We ran DFT-r2SCAN on SnTa2MoTeSe2S3 (P-1) and found that its bulk modulus is 63 GPa.
When Ba₃Ti₃O₆(BO₃)₂ (P6̄2m) is calculated with DFT-HSE06, the calculated min. direct gap is 4.19 eV and the calculated SOC-corrected band gap is 3.75 eV.
We ran DFT-r2SCAN on the (1 1 1) face of Cu3Au-type PtCu₃ and found that its surface formation energy is 1.61 J/m^2.
When Y₂CSe (R3̄m) is calculated with DFT-HSE06, the net magnetization is 0.00 μ_B/atom.
When Ca₃LaGe₄ (Imm2) is calculated with DFT-r2SCAN, the average volume per atom is 25.2 Å³/atom.
We ran r2SCAN+U on Ti₅Ge₃O₁₆ (P4̄m2) and found that its volumetric mass density is 4.45 g/cm^3.
When Ni₃Ga₄ (Ia3̄d) is calculated with DFT-r2SCAN, the net magnetization is 0.00 μ_B/atom.
When the (1 0 1̄) face of ordered Zr₀.₅Ti₀.₅O₂ (P2₁) is calculated with r2SCAN+rVV10, the surface formation energy is 1.38 J/m^2.
We ran r2SCAN+rVV10 on Li₃SmAt₆ (C2/m) and found that its average volume per atom is 36.6 Å³/atom.
When Li₃MgHf₁₂N₁₆ (C2/m) is calculated with DFT-r2SCAN, the volumetric mass density is 11.23 g/cm^3, the decomposition energy ΔE_d (compound minus competing phases) is 1 meV atom⁻¹, the cohesive energy per atom is 6.81 eV per atom and the electronic density of states at the Fermi level N(E_F) is 0.10 per eV per atom.
When LiNb₃O₈ (lithium triniobate) (P2₁/c) is calculated with DFT-r2SCAN, the energy of the next band above the CBM at the same k-point, relative to the CBM is 0.09 eV, the smallest energy separation to the next band among states near the valence band maximum is 0.00 eV, the lowest hole effective mass in any crystal direction is 3.35 m_0, the m_h* along the heaviest direction is 13.34 m_0, the splitting between the spin-up and spin-down valence band maxima is 0.00 eV and the energy separation between the highest and second-highest valence bands at the VBM k-point is 0.17 eV.
We ran DFT-HSE06 on RbBeP (Pnma) and found that its calculated min. direct gap is 2.84 eV.
When Y₂Ir₃Al (R3̄m) is calculated with DFT-r2SCAN, the bulk modulus is 172 GPa.
When LaRu₂Be₆ (Cmmm) is calculated with DFT-PBEsol, the shear modulus G is 81 GPa and the Young's modulus E is 200 GPa.
When Mg₂CuAgSb₂ (I4̄c2) is calculated with DFT-r2SCAN, the bulk modulus is 67 GPa.
When HgGa₂SiAs₄ (I4̄) is calculated with DFT-HSE06, the calculated min. direct gap is 0.69 eV and the calculated SOC-corrected band gap is 0.56 eV.
We ran DFT-HSE06 on cubic perovskite CsVF₃ and found that its maximum local magnetic moment is 2.33 μ_B, its magnetization is 0.00 T and its energy advantage of parallel spin alignment over the best alternative arrangement is -24 meV per magnetic atom.
When the (0 0 1) face of Te₃Se (C2/m) is calculated with r2SCAN+rVV10, the E_vac − E_F is 4.92 eV.
We ran DFT-r2SCAN on La₄Ti₂W₇O₂₇ (Cmmm) and found that its average volume per atom is 13.2 Å³/atom.
We ran DFT-r2SCAN on TiNb₂O₆ (P321) and found that its average volume per atom is 11.2 Å³/atom.
When Na₃BO₃ (trisodium orthoborate) (P2₁/c) (temperature: 300) is calculated with Boltzmann equation in PET-MAD, on a structure that the potential relaxed and DFT didn't, the wave-like tunneling fraction of κ_L at 300 K from the Boltzmann transport equation with a machine learning potential is 37.00 %, the relative contribution of four-phonon processes to the scattering of heat-carrying modes at 300 K, from the Boltzmann transport equation with a machine-learned potential is 16.0 %, the Λ at κ_cum/κ_L = 0.5 (MLP-based phonon BTE, 300 K) is 5.3 nm, the a-axis lattice thermal conductivity at 300 K (BTE, machine-learned potential) is 2.05 W/(m·K), the BTE-calculated LTC along the b axis at 300 K using a machine-learning force field (MLFF) is 1.68 W/(m·K) and the lattice contribution to the c-axis thermal conductivity at 300 K from Boltzmann transport theory with a machine learning potential (MLP) is 1.91 W/(m·K).
We ran DFT-r2SCAN on ScSe₂ (C2/m) and found that its shear modulus G is 28 GPa and its Young's modulus E is 69 GPa.
We ran DFT-r2SCAN on Sc₇Ni₂Ga (Cmc2₁) and found that its bulk modulus is 71 GPa.
We ran r2SCAN+rVV10 on RbCuHfTe₃ (Cmcm) and found that its net magnetization is 0.00 μ_B/atom.